DFT results

GFN1-xTB (tight binding) run on wurtzite InAs (P63mc), +2% uniaxial strain along [1-100] finished: lowest Γ-point phonon frequency excluding acoustic modes (imaginary reported as negative) = 14.87 cm⁻¹
PET-OMAD-S (machine-learned potential) run on PbSi3Ge4 (No. 25) finished: lowest Γ-point phonon frequency excluding acoustic modes (imaginary reported as negative) = 45.02 cm⁻¹
SevenNet-l3i5 (machine-learned potential) run on Ca2BiNbO6 (No. 87) finished: lowest Γ-point phonon frequency excluding acoustic modes (imaginary reported as negative) = -198.1 cm⁻¹
LDA run on α-GeTe, under biaxial strain of +1.5% in the (0001) plane finished: lowest Γ-point phonon frequency excluding acoustic modes (imaginary reported as negative) = 49.10 cm⁻¹
PBEsol run on IrNiGeSi (No. 99) finished: lowest Γ-point phonon frequency excluding acoustic modes (imaginary reported as negative) = 101.9 cm⁻¹
MACE-MPA-0 (machine-learned potential) run on B2NP (No. 115) (remark: doubtful: it relaxed to a cell whose proportions differ from the given one's by over 8%) finished: lowest Γ-point phonon frequency excluding acoustic modes (imaginary reported as negative) = 314.0 cm⁻¹
PET-MAD-S 1.6 (machine-learned potential) run on Y4Te2Se (No. 166) finished: lowest Γ-point phonon frequency excluding acoustic modes (imaginary reported as negative) = 61.67 cm⁻¹
LDA run on MoPBr (No. 187) finished: lowest Γ-point phonon frequency excluding acoustic modes (imaginary reported as negative) = 37.16 cm⁻¹
PBE run on PbTiSb2 (R3m), -3.6% uniaxial strain along [0001] finished: lowest Γ-point phonon frequency excluding acoustic modes (imaginary reported as negative) = 25.77 cm⁻¹
MACE-MPA-0 (machine-learned potential) run on NbSbO5 (No. 9) finished: lowest Γ-point phonon frequency excluding acoustic modes (imaginary reported as negative) = 105.8 cm⁻¹
PET-OMat-S (machine-learned potential) run on Sc3In2N5 (No. 71) finished: lowest Γ-point phonon frequency excluding acoustic modes (imaginary reported as negative) = 107.0 cm⁻¹
r²SCAN run on Na2CoGaO4 (No. 12) finished: lowest Γ-point phonon frequency excluding acoustic modes (imaginary reported as negative) = 187.8 cm⁻¹